First-principles data

Task: estimate the WC result for a neutral vacant fluorine site (Va_{F}) (3-fold site) in K₃SiF₇ (P4/mbm) (44-atom simulation cell, with respect to the elemental phases) (remark: doubtful: it includes the strain energy of another functional's geometry).
Answer: formation energy 6.29 eV

Q: What does GGA-PBEsol give for a neutral vacant nickel site (Va_{Ni}) (site 1 of 3) in Ca₂Ni₄InSb₃ (P4̄m2) (30-atom simulation cell, with respect to the elemental phases)?
A: The formation energy is 0.43 eV.

Task: estimate the GGA-PBEsol result for neutral antisite hafnium on the magnesium sublattice (Hf_{Mg}) (site 1 of 2) in Mg₃Hf₂TaN₆ (C2/m) (36-atom simulation cell, with respect to the elemental phases).
Answer: formation energy -1.62 eV

Q: What does GGA-PBEsol give for a neutral vacant sodium site (Va_{Na}) in NaCaCoH₆ (F4̄3m) (36-atom simulation cell, with respect to the elemental phases)?
A: The formation energy is 3.39 eV.